First-principles data

Lu2V2O7 [P1] was studied in r2SCAN+U and HSE06 (remark: signs depend on the cell's orientation), where its e31 equals 0.41 C/m², its e32 equals 0.20 C/m², its e33 equals -0.56 C/m², its e34 equals 0.25 C/m², its e35 equals 0.52 C/m² and its e36 equals -0.57 C/m². Within r2SCAN and HSE06, Ag3F4 [I-42d] (remark: signs depend on the cell's orientation) is found to have an e14 of 0.08 C/m² and an e36 of 0.14 C/m². SnSiSe4 [P-42c] was studied in r2SCAN+rVV10 and r2SCAN (remark: signs depend on the cell's orientation), where its e14 equals 0.08 C/m² and its e36 equals 0.11 C/m². CsSmSiS4 [P212121] was studied in r2SCAN+rVV10 and r2SCAN (remark: signs depend on the cell's orientation), where its e14 equals -0.01 C/m², its e25 equals 0.02 C/m² and its e36 equals -0.04 C/m².